| crystal | symmetry | case | functional | result |
|---|---|---|---|---|
| KIBr2 | R-3m | point defect I_{Br}^×, 28-atom cell, chemical potentials of the pure elements | DFT (PBEsol) | formation energy 0.30 eV |
| Zn12NbTa3 | P-6m2 | - | SevenNet-l3i5 (machine-learned potential) | bulk modulus 84 GPa |